{"compound": "niobium arsenide", "space_group": "I4_1md", "system": "self-supporting film (orientation (001), thickness 2.95 nm), 20 atomic layers, unlike faces with the top one Nb-terminated, with 8.3 F atoms/nm² adsorbed in an ordered layer on the top face, 300 K, current along the less conductive in-plane <100> axis", "method": "PBEsol on rescaled r²SCAN geometries", "remark": "not checked against measurements", "width-normalized ballistic conductance [G₀/nm]": 5.83, "ballistic Landauer conductance per cross-sectional area G/A [×10¹⁵ S/m²]": 0.155, "ratio of ballistic conductance per cross-sectional area to that of the bulk": 2.85, "conductivity normalised by its bulk value at the same constant τ": 1.87, "ballistic conductance relative to the clean film along the same crystal direction": 0.656}
{"compound": "Ru2Al3", "space_group": "I4/mmm", "system": "self-supporting film (orientation (101), thickness 0.36 nm), 6 atomic layers, both faces Al-terminated and cut 0.58 Å above the next Al layer, 300 K, current along [1-1-1]", "method": "PBEsol + non-self-consistent spin-orbit coupling on rescaled r²SCAN geometries", "remark": "not checked against measurements; partly reconstructed from the ideal cut", "ballistic Landauer conductance per unit width at μ − E_F = -0.2 eV [G₀/nm]": 2.45, "ballistic Landauer conductance per unit width at μ − E_F = -0.1 eV [G₀/nm]": 1.97, "ballistic Landauer conductance per unit width at μ − E_F = +0.1 eV [G₀/nm]": 1.51, "ballistic Landauer conductance per unit width at μ − E_F = +0.2 eV [G₀/nm]": 1.68}
{"compound": "tantalum nitride", "space_group": "P-6m2", "system": "self-supporting film (orientation (0001), thickness 1.3 nm), 9 atomic layers, both faces Ta-terminated, with 6.7 N atoms/nm² adsorbed in an ordered layer on the top face, 300 K, current along [11-20]", "method": "RPBE on rescaled r²SCAN geometries", "remark": "not checked against measurements; a slightly lower magnetic state may exist", "ballistic Landauer conductance per unit width at μ − E_F = -0.2 eV [G₀/nm]": 8.75, "ballistic Landauer conductance per unit width at μ − E_F = -0.1 eV [G₀/nm]": 8.56, "ballistic Landauer conductance per unit width at μ − E_F = +0.1 eV [G₀/nm]": 6.80, "ballistic Landauer conductance per unit width at μ − E_F = +0.2 eV [G₀/nm]": 6.29}
{"compound": "zirconium nitride", "space_group": "Fm-3m", "system": "self-supporting film (orientation (100), thickness 0.23 nm), 1 atomic layer, 300 K, current along [011]", "method": "RPBE on rescaled r²SCAN geometries", "remark": "not checked against measurements; functionals differ widely on its moments", "ballistic Landauer conductance per unit width at μ − E_F = -0.2 eV [G₀/nm]": 2.84, "ballistic Landauer conductance per unit width at μ − E_F = -0.1 eV [G₀/nm]": 3.37, "ballistic Landauer conductance per unit width at μ − E_F = +0.1 eV [G₀/nm]": 3.87, "ballistic Landauer conductance per unit width at μ − E_F = +0.2 eV [G₀/nm]": 4.27}
{"compound": "Al3Hf", "space_group": "I4/mmm", "system": "free-standing 0.94 nm thick (112) film, D022 structure, 4 atomic layers, 300 K, current along [11-1]", "method": "RPBE on rescaled r²SCAN geometries", "remark": "not checked against measurements", "ballistic Landauer conductance per unit width at μ − E_F = -0.2 eV [G₀/nm]": 4.50, "ballistic Landauer conductance per unit width at μ − E_F = -0.1 eV [G₀/nm]": 5.82, "ballistic Landauer conductance per unit width at μ − E_F = +0.1 eV [G₀/nm]": 4.36, "ballistic Landauer conductance per unit width at μ − E_F = +0.2 eV [G₀/nm]": 4.07}
{"compound": "osmium", "space_group": "P6_3/mmc", "system": "self-supporting film (orientation (0001), thickness 0.65 nm), 3 atomic layers, with 7.7 F atoms/nm² adsorbed in an ordered layer on the top face, 300 K, current along [1-100]", "method": "r²SCAN", "remark": "not checked against measurements", "ballistic Landauer conductance per unit width at μ − E_F = -0.2 eV [G₀/nm]": 9.42, "ballistic Landauer conductance per unit width at μ − E_F = -0.1 eV [G₀/nm]": 9.10, "ballistic Landauer conductance per unit width at μ − E_F = +0.1 eV [G₀/nm]": 9.61, "ballistic Landauer conductance per unit width at μ − E_F = +0.2 eV [G₀/nm]": 9.81}
{"compound": "Ni2Al3", "space_group": "P-3m1", "system": "self-supporting film (orientation (10-10), thickness 0.42 nm), 4 atomic layers, both faces Al-terminated, 300 K, current along [0001]", "method": "r²SCAN", "remark": "not checked against measurements; very sensitive to the Fermi level", "width-normalized ballistic conductance [G₀/nm]": 0.730, "ballistic Landauer conductance per cross-sectional area G/A [×10¹⁵ S/m²]": 0.136, "ratio of ballistic conductance per cross-sectional area to that of the bulk": 0.318, "conductivity normalised by its bulk value at the same constant τ": 0.184}
{"compound": "MoSi2", "space_group": "I4/mmm", "system": "free-standing 2.94 nm thick (110) film, 13 atomic layers, with 5.6 F atoms/nm² adsorbed in an ordered layer on the top face, 300 K, current along [1-10]", "method": "PBEsol on rescaled r²SCAN geometries", "remark": "not checked against measurements", "width-normalized ballistic conductance [G₀/nm]": 8.35, "ballistic Landauer conductance per cross-sectional area G/A [×10¹⁵ S/m²]": 0.220, "ratio of ballistic conductance per cross-sectional area to that of the bulk": 1.81, "conductivity normalised by its bulk value at the same constant τ": 1.31, "ballistic conductance relative to the clean film along the same crystal direction": 0.902}
{"compound": "tantalum carbide", "space_group": "Fm-3m", "system": "self-supporting film (orientation (111), thickness 0.64 nm), 5 atomic layers, both faces Ta-terminated, 300 K, current along [10-1]", "method": "RPBE on rescaled r²SCAN geometries", "remark": "not checked against measurements", "ballistic Landauer conductance per unit width at μ − E_F = -0.2 eV [G₀/nm]": 8.97, "ballistic Landauer conductance per unit width at μ − E_F = -0.1 eV [G₀/nm]": 8.96, "ballistic Landauer conductance per unit width at μ − E_F = +0.1 eV [G₀/nm]": 6.00, "ballistic Landauer conductance per unit width at μ − E_F = +0.2 eV [G₀/nm]": 5.79}